{"compound": "chalcopyrite GeMgP2", "method": "r²SCAN+rVV10", "change of the mean refractive index with pressure [10⁻³ per GPa]": -7.01, "largest stress-optic coefficient [per TPa]": 32.7, "largest acousto-optic figure of merit for longitudinal sound [10⁻¹⁵ s³/kg]": 15.33, "largest Brillouin figure n⁷p²/ρv [10⁻⁹ m² s/kg]": 70.2}
{"compound": "Rb3As9P2", "space_group": "Pbcn", "method": "r²SCAN+rVV10", "change of the mean refractive index with pressure [10⁻³ per GPa]": 131.55, "largest acousto-optic figure of merit for longitudinal sound [10⁻¹⁵ s³/kg]": 430.90, "largest Brillouin figure n⁷p²/ρv [10⁻⁹ m² s/kg]": 4212.6}